Simulation summary

When the band of the bend of OH bonded to Si (mixed with the Si-O stretch of OH bonded to Si; motion of the slab's own bonds; the higher in wavenumber of 2 such; one mode per cell) at the reacting site after the step O-HfCl3* + iPrOH → O-HfCl2(OiPr)* + HCl (earlier: HfCl4 binds at O-H and loses Cl as HCl) on OH-terminated α-cristobalite SiO<sub>2</sub>(101) with 4.9 single Si-OH groups per nm² (simulation cell of 1.6 nm²) is calculated with rev-vdW-DF2 (remark: such values missed their lab check in r2SCAN+rVV10; the product may have lower forms), the harmonic vibrational frequency is 966 cm⁻¹.